DFT results

Task: estimate the HISS result for AgZrSe2 in P-3m1.
Answer: computed band gap 0.0 eV

Q: What does hybrid DFT (HSE06) give for Ag3Ga2Sr in No. 191?
A: The computed band gap is 0.0 eV.

Task: estimate the DFT (r2SCAN) result for ordered MgSe0.5Te0.5 in No. 156.
Answer: computed band gap 2.4 eV

Task: estimate the evGW0@r2SCAN result for Cd2O3Zn in No. 9.
Answer: computed band gap 0.6 eV